[AM05+U] TiSi2O6 (C222), C222-ordered, unlike-pair fraction 33% (remark: doubtful: it includes the strain energy of another functional's geometry): relative energy vs. the C222 ordering with 67% heteroatomic pairs = 16.92 meV atom⁻¹